crystal & symmetry & case & method & density of states within about 0.2 eV of the Fermi level [states/eV per atom] \\
\hline
Pd3 Se2 & R32, No. 155 & (0001) surface, t_film = 13.0 Å & optB88-vdW & 0.674 \\
Cu2 Sc2 Sn1 & P4/mbm, No. 127 & - & r2SCAN & 0.414 \\